We ran r2SCAN-D4//ωB97X-D3(BJ) on the gas-phase ion-pair formation e⁻ + InMe2F → InMe2⁺ + F⁻ + e⁻ (remark: not checked against measurements) and found that its thermochemical threshold energy at 0 K is 7.78 eV.
We ran CCSD(T)//ωB97X-D3(BJ) on dissociative electron attachment to gas-phase Si(CF3)Cl2 producing SiCl2⁻ and CF3 (remark: not checked against measurements) and found that its thermochemical threshold energy at 0 K is 0.53 eV.